First-principles data

## HfO6Si2 in C2/c
r2SCAN results
net magnetization: 0.00 μB per atom

## neodymium molybdenum oxide Nd2MoO6 in C2/c
r2SCAN results
D_calc: 6.31 g/cc
decomposition energy ΔE_d (compound minus competing phases): -66 meV per atom

## iron tin sulfide Fe3Sn2S2 in R-3m
r2SCAN results
formation energy per atom: -0.20 eV atom⁻¹

## iridium gallium phosphide Ir3Ga3P4 in Im-3m
HSE06 results
computed band gap: 0.00 eV

## cubic perovskite CsCdBr3 in Pm-3m, temperature: 600, doping: 21
a constant relaxation time in r2SCAN with spin-orbit coupling results
thermopower at 600 K for hole doping of 10²¹ cm⁻³ within the constant scattering time approximation: 192 μV/K

## Zr6ON2 in Pnnm
r2SCAN results
net magnetization: 0.00 μB per atom

## Ba16GeO17 in P2_1/m, gap: HSE06, wavelength: 589, thickness: 500
r2SCAN+rVV10 with independent particles and HSE06's gap, at long wavelengths results
index of refraction n(λ → ∞) at the independent-particle level: 2.00
long-wavelength birefringence in the independent-particle approximation: 0.123

## AcSn3 in Pm-3m
LDA results
net magnetization: 0.00 μB per atom

## CNZr2 in Fd-3m
PBEsol results
D_calc: 7.05 g/cc
decomposition energy ΔE_d (compound minus competing phases): 7 meV per atom
DOS(E_F): 0.25 per eV per atom

## cadmium titanium oxide CdTi2O5 in Cmcm, (021)-oriented surface
r2SCAN results
surface formation energy: 0.79 J m⁻²

## ScGaAl2O6 in Pna21
G0W0 with spin-orbit coupling results
computed band gap: 6.99 eV

## barium vanadium oxide BaV4O11 in Cmc2_1
r2SCAN+U results
modulus of rigidity (G): 32 GPa
modulus of elasticity: 80 GPa

## NaBaAg intermetallic in Cmcm, (150)-oriented surface
r2SCAN results
surface formation energy: 0.36 J m⁻²

## Cu3S3SeV in R3m, temperature: 300, grain: 50
r2SCAN+rVV10 results
κ_L along c at 300 K (r2SCAN-BTE): 11.58 W/m·K
phonon thermal conductivity at 50 nm grain size normalized to the bulk value (r2SCAN with dispersion, 300 K): 30 %

## LiTaCoGa intermetallic in F-43m
HSE06 results
computed minimum direct band gap: 2.03 eV
bandgap calculated with spin–orbit coupling (SOC): 1.44 eV

## AsGaSi4(111) slab in P2_12_12_1
r2SCAN results
remark: may be polar
surface formation energy: 1.17 J m⁻²